Calculated properties

r2SCAN gives Co₂La₂Mg (space group P4/mbm, #127) a lattice constant a of 7.392 angstrom, a lattice parameter c of 4.081 angstrom, a mass density of 6.256 g/cm3, an average nearest-neighbour interatomic distance of 2.678 angstrom and a shortest interatomic distance of 2.190 angstrom.
HSE06+D3 predicts that phosphorus substituting for oxygen (P_{O}) (site 3 of 3) in Te₂O₃F₂ (space group P1̄, #2) (1 out of 12) has a lattice constant a of 5.456 angstrom, a unit cell dimension b of 6.347 angstrom, a lattice parameter c of 7.083 angstrom, a ⟨dNN⟩ (dopant site, 2-fold coordination) of 2.503 angstrom and a change in average atomic volume of 7.606 %.
PBEsol gives Ni substituting for Pd (site 1 of 2) in CoPd (space group P-6m2) (25% Ni) a lattice constant a of 2.609 angstrom, a lattice parameter c of 16.56 angstrom and a ⟨dNN⟩ (dopant site, 12-fold coordination) of 2.563 angstrom.
HSE06 predicts that Nb₂GeO₆ (space group Cc, #9) has a lattice constant a of 16.84 angstrom, a unit cell dimension b of 4.864 angstrom and a lattice parameter c of 5.575 angstrom.
r2SCAN gives InLa₃O₃ (space group C2/m, #12) a lattice constant a of 14.90 angstrom, a unit cell dimension b of 4.024 angstrom and a lattice parameter c of 12.62 angstrom.
r2SCAN predicts that Al substituting for Sn in D019 Ti3Sn (space group P63/mmc) (1 in 6) has a lattice constant a of 5.867 angstrom, a lattice parameter c of 4.733 angstrom, a ⟨dNN⟩ (dopant site, 12-fold coordination) of 2.874 angstrom and a change in average atomic volume of -1.087 %.
r2SCAN gives selenium substituting for arsenic (Se_{As}) in ordered In₀.₅Ga₀.₅As₀.₅Sb₀.₅ (space group P4mm, #99) (1 out of 8) a lattice constant a of 3.886 angstrom, a lattice parameter c of 6.943 angstrom, a ⟨dNN⟩ (dopant site, 5-fold coordination) of 2.853 angstrom and a change in average atomic volume of 0.643 %.
r2SCAN gives AlMnCr (space group I4mm, #107) a lattice constant a of 2.843 angstrom and a lattice parameter c of 8.738 angstrom.
r2SCAN predicts that iron substituting for nickel (Fe_{Ni}) in Al₄CuNiRu₂ (space group Cm, #8) (1 out of 4) has a lattice constant a of 5.790 angstrom, a unit cell dimension b of 5.791 angstrom, a lattice parameter c of 6.748 angstrom, a ⟨dNN⟩ (dopant site, 8-fold coordination) of 2.494 angstrom and a change in average atomic volume of -0.354 %.
r2SCAN predicts that copper substituting for manganese (Cu_{Mn}) in Heusler GaMnCo₂ (space group Fm3̄m, #225) (1 out of 8) has a lattice constant a of 5.698 angstrom, a ⟨dNN⟩ (dopant site, 8-fold coordination) of 2.417 angstrom and a change in average atomic volume of 0.998 %.
r2SCAN gives MgZr4Cu (space group P4/mmm) a lattice constant a of 3.160 angstrom and a lattice parameter c of 12.80 angstrom.
HSE06 predicts that bismuth substituting for scandium (Bi_{Sc}) in InScMgS₄ (space group Imma, #74) (1 out of 4) has a lattice constant a of 7.584 angstrom, a unit cell dimension b of 7.643 angstrom, a lattice parameter c of 10.77 angstrom, a ⟨dNN⟩ (dopant site, 6-fold coordination) of 2.760 angstrom and a change in average atomic volume of 2.369 %.
r2SCAN gives Cd substituting for Ta in θ-TaN (space group P-6m2) (1 in 18) a lattice constant a of 2.952 angstrom, a lattice parameter c of 2.881 angstrom, a ⟨dNN⟩ (dopant site, 6-fold coordination) of 2.374 angstrom and a change in average atomic volume of 0.970 %.
r2SCAN predicts that Zr₃PbO₇ (space group P2₁/m, #11) has a lattice constant a of 7.065 angstrom, a unit cell dimension b of 4.005 angstrom, a lattice parameter c of 11.65 angstrom, a mass density of 6.023 g/cm3, an average nearest-neighbour interatomic distance of 2.050 angstrom and a lattice angle β of the conventional cell of 97.64 degrees.
r2SCAN gives lead substituting for zirconium (Pb_{Zr}) (17-fold site) in Ga₃Zr₅O (space group P6₃/mcm, #193) (1 out of 20) a lattice constant a of 8.090 angstrom, a lattice parameter c of 5.738 angstrom, a ⟨dNN⟩ (dopant site, 2-fold coordination) of 2.834 angstrom and a change in average atomic volume of 1.047 %.
r2SCAN gives cobalt substituting for silver (Co_{Ag}) in AgBC₄N₄ (space group P4̄3m, #215) (1 out of 4) a lattice constant a of 5.642 angstrom, a ⟨dNN⟩ (dopant site, 4-fold coordination) of 1.911 angstrom and a change in average atomic volume of -5.229 %.